* TiSiC2 (P-4m2, No. 115), pressure: 5 GPa: r2SCAN lattice constant a 3.163 Å, lattice constant c 4.584 Å, density 3.620 g/cm³, mean distance to the nearest neighbour 1.925 Å, shortest distance from Si to its first shell of neighbours 1.896 Å, longest distance from Si to its first shell of neighbours 1.896 Å